gaseous Ru(dmae)2⁻ (anion of: bis(2-dimethylaminoethoxo)ruthenium) was studied in ωB97M-V//ωB97X-D3(BJ), where its spin multiplicity of the ground state equals 2. Within ωB97M-V//PBE0-D3(BJ), gaseous [FeBr2]2 (remark: spin-contaminated; a ground state's spin is unsure) is found to have a ground-state spin multiplicity of 1. Within ωB97M-V//PBE0-D3(BJ), gaseous Ag(iPr-amd) (iPr-amd: N,N'-diisopropylacetamidinato) is found to have a ground-state spin multiplicity of 1. gaseous Co(NH2)(chd)⁺ (cation of: amido(1,3-cyclohexadiene)cobalt) was studied in ωB97M-V//ωB97X-D3(BJ) (remark: a ground state's spin is unsure), where its spin multiplicity of the ground state equals 4. gaseous WO2(OH)⁻ (anion of: hydroxodioxotungsten) was studied in ωB97M-V//ωB97X-D3(BJ), where its spin multiplicity of the ground state equals 1. gaseous OsI3 (name: osmium triiodide) was studied in ωB97M-V//ωB97X-D3(BJ), where its spin multiplicity of the ground state equals 4. gaseous CoF2Cl (name: chlorodifluorocobalt) was studied in ωB97M-V//ωB97X-D3(BJ), where its spin multiplicity of the ground state equals 5. Within ωB97M-V//ωB97X-D3(BJ), gaseous SbS (name: antimony monosulfide) is found to have a spin multiplicity of the ground state of 2.